Calculations on Li₆NBr₃ [P2₁/c, monoclinic] with r2SCAN shifted to the HSE06 gap yield an E_onset (direct absorption, α = 1/μm) of 3.65 eV, a calculated absorption edge offset above Eg of 0.17 eV, an E_onset (direct absorption, α = 10/μm) of 4.46 eV, an absorption coefficient at 589 nm from direct transitions of 0.00 per μm and an ideal solar cell efficiency η (thickness L = 0.5 μm, direct absorption) of 0.8 %.